Calculated properties

B3LYP-D4/C-PCM with no outer waters run on [Hg(C2H3N3)2(H2O)3]2+ cation in aqueous media, distorted square pyramidal, singlet, ligand bound by 2 ring N, protonated at ring N ×2; ligand, in any protonation state: 1,2,4-triazole (remark: a structure keeps a stray imaginary mode) finished: O-H bond distance (most positive H) = 0.971 Å, zero point energy EZP = 512.0 kJ/mol, mercury coordination number (CN) = 5
PW6B95-D3(BJ)//ωB97X-D3(BJ) run on gas-phase protolysis Pt(CH3)2(cod) + HN(CH3)2 → Pt(N(CH3)2)(CH3)(cod) + CH4, cod: 1,5-cyclooctadiene (remark: the same calculation in ωB97M-V missed its lab check on activation energies) finished: ΔH‡ (298 K, singlet path, vs. separated reactants) = 153.8 kJ/mol
PBEsol on r²SCAN geometries run on added W atom in a-Si:H (H content 10 at.%), +1 charge state, Fermi level at the middle of the gap, averaged over supercells using the most stable site in each (remark: not checked against measurements; a learned potential made the glass; charge or spin leaves the guest in some cells) finished: solution energy relative to bulk W = 0.13 eV, dissolution energy with respect to a free W atom = -9.01 eV
PBEsol ΔSCF on r²SCAN+rVV10 geometries run on AlN(0001) with 3/4 ML of F (1 ML = one per top-layer Al atom), surface Al atom (bonded to 3 N; 1.9 Å below the adsorbate-free surface's top heavy atom) beside intact adsorbed ZnEt2, adsorbate coverage of 1.00 per nm² (remark: its lab check passed, but had no case like this; the slab has an unscreened polarization field; the slab's own field lowers the top's lines by roughly 0.55 eV against the substrate's; at best metastable, as a reacted form is lower; a bond of the surface opens) finished: aluminum 2p3/2 core-electron binding energy shift (ΔCEBE) from the same level in the substrate = 0.66 eV
r²SCAN+rVV10//rev-vdW-DF2 run on SiH2I2 adsorbed on the Co/Si-terminated (100) surface of CoSi at an acetylacetonate precoverage of 2.6 nm⁻², 1.56 nm² cell, acac: acetylacetonate (remark: the same calculation in rev-vdW-DF2 missed its lab check on clean surfaces; it may split as it lands; an adsorbate has partly split; an adsorbed state may be short-lived; the slab's lower magnetic state isn't used; the clean surface's cell may differ in width) finished: ΔΔE_ads vs. clean surface (positive = weaker binding) = 1.54 eV
transition-state theory on PBEsol run on single Nb atom adsorbed at an A-type, square-microfaceted step of Pt(111) (remark: the same calculation in r2SCAN+rVV10 missed its lab check on barriers; the adatom is metastable, as it's lower once it enters or rearranges the surface) finished: per-path rate constant for hopping along the foot of the step at 25 °C = 2.1e-05 s⁻¹, per-path rate constant for hopping along the foot of the step at 100 °C = 0.064 s⁻¹, per-path rate constant for hopping along the foot of the step at 250 °C = 610 s⁻¹, per-path rate constant for hopping along the foot of the step at 400 °C = 97000 s⁻¹
r²SCAN+rVV10 run on amorphous SiO2 surface with 4.1 OH groups per square nanometer, reaction O-H* + O-Pd(acac)* → (O)2Pd* + Hacac (later ligand exchange; following O-H* + Pd(acac)2 → O-Pd(acac)* + Hacac; the grafted Pd is bonded to one O and one OH of the surface), computational cell spanning 1.45 nm^2 (remark: one patch of a glass that a learned potential made; the initial surface has a lower form) finished: vacuum-aligned highest occupied eigenvalue of the initial slab = -5.98 eV, slab LUMO energy relative to vacuum before the reaction step = -3.28 eV
RPBE//rev-vdW-DF2 run on the reaction Ru(chd)(CO)3* → Ru(cyclo[CH2CHCHCHCHCH])(CO)3* + H* on Ru(10-15) precovered with 5.9 NH per nm², 1.69 nm² cell, chd: 1,3-cyclohexadiene (remark: the layer rearranges into a higher form than its reference, and a lower one may exist; the search may have missed a lower arrangement of the layer; the clean surface was searched harder than the layer; DFT didn't follow the whole path; it binds differently on the clean surface) finished: ΔETS relative to the clean surface (gas-phase reference for both) = 1.40 eV
PBEsol on r²SCAN+rVV10 geometries run on unsupported 8-cation-layer (101) slab cleaved from ferroelectric o-HfO2 (Pca21), polar axis: c, adsorbed H2O: 3 per face, cell area: 36 Å² (remark: not checked against measurements; it may have no barrier to the lower form; sensitive to the arrangement of H; only metastable) finished: vacuum level difference between the polar faces (positive minus negative) = -2.59 eV
r²SCAN-D4/SMD//B3LYP-D4 run on aqueous-phase scission of the indium–nitrogen bond in In(OH)F(H2O)-NHIn(OH)2(H2O) (a molecular model for InN) by HF, 3 additional explicit water molecules, 1 M etchant, pathway in which the metal first binds the incoming group (remark: this method missed its lab check; the metal has fewer neighbors than in many solids, so may react far more easily than its film; the metal may hold too few waters; ωB97M-V's barriers on metals are below measured ones; forms with a further bridge, which can be much lower, were left out) finished: Gibbs free energy of activation ΔG‡ at 25 °C for the greatest climb from the reactants or any previously reached minimum = 62.5 kJ/mol, log10(k_Eyring/s⁻¹) per bond at 25 °C with 1 mol/L etchant = 1.8
HSE06 on r²SCAN geometries run on amorphous In-Ga-Zn oxide (In:Ga:Zn = 1:2:1), O atom (neighbours Ga at 1.88 Å (which has 3 O), Zn at 1.89 Å (4 O), In at 2.12 Å (5 O); 3.48 Å from the defect) at an O vacancy holding one H (charge -1; as H on metal; the missing O was bonded to 1 In and 2 Ga; nearest metals Ga at 1.7 Å, Ga at 2.1 Å, Ga at 2.5 Å, In at 3.2 Å and In at 3.4 Å) (remark: such values missed their lab check; a learned potential made the glass; metals trap two of the electrons, and in HSE06 such forms are almost never as stable as charge +1; includes a lasting rearrangement of the glass) finished: ¹⁷O quadrupole coupling constant (C_Q) = 4.89 MHz, quadrupolar asymmetry parameter ηQ = 0.35
DD-PBE0 on HSE06 geometries run on θ-Al2O3 (space group C2/m), Ga on Al's site next to Si on Al's site, charge 0, spin 1/2, on the Al site with 4 O at a mean 1.77 Å and the Al site with 4 O at a mean 1.77 Å, about C1 symmetry, nucleus: Si with 4 O at 1.66 to 1.72 Å, part of the defect and with the most spin (remark: this charge is never the stable one; the isotropic part lacks core polarization) finished: isotropic hyperfine constant a(²⁹Si) = -344 MHz, ²⁹Si dipolar hyperfine coupling T (A∥ = a_iso + 2T) = -24.5 MHz